Calculated properties

Crystal	Symmetry	Method	K<sub>0</sub> [GPa]
Sc<sub>3</sub>In<sub>4</sub>GaBAl<sub>3</sub>N<sub>12</sub>	P3	PET-OMat-S (machine-learned potential)	150